According to ωB97M-V/SMD//B3LYP-D4, the third transition state in the aqueous cleavage of the Si-H bond of Si(OSiH3)(SiH3)(OH)-H (a cluster model of silicon with oxygen) by OH⁻ (3 further explicit waters, etchant at 1 mol/L, associative path; at this point: H transfer) has an intrinsic atomic orbital charge on the central Si of 1.50 e and an intrinsic atomic orbital charge on the leaving H of -0.45 e.